Calculated properties

dissociation of SiN(C(CH3)(NCH3))(CH3)* into Me-amd* and Si* on the Ru(10-11) surface, Me-amd: N,N'-dimethylacetamidinate by r2SCAN+rVV10//rev-vdW-DF2 (remark: not checked against measurements) => Δ_rE for separately adsorbed species -0.43 eV
reaction Mo((CH3)3CN)2(N(CH3)2)2* → Mo((CH3)3CN)2(N(CH3)2)* + N(CH3)2* on Mo(110) by r2SCAN+rVV10//rev-vdW-DF2 (remark: this method puts whole depositions too far uphill) => Δ_rE for separately adsorbed species -1.15 eV